First-principles data

Calculations on a Ga atom (bonded to 4 O; 3.94 Å from the defect) at interstitial H (charge +1; as a hydroxyl; nearest metals Ga at 2.3 Å, Zn at 2.5 Å, Zn at 2.5 Å, Ga at 2.9 Å and Ga at 3.1 Å) in amorphous oxide of Ga and Zn in the atomic ratio 2:1 with r2SCAN meta-GGA (remark: not checked against measurements; a learned potential made the glass; without the cell's charged background, about 0.2 eV higher per unit of positive charge; with the core hole its sign may differ) yield a Ga 1s binding energy shift without final-state effects, relative to the Ga average in the defect-free film of -0.07 eV and a Ga 1s binding energy shift in the initial-state approximation, relative to the same atom without the defect of 0.04 eV.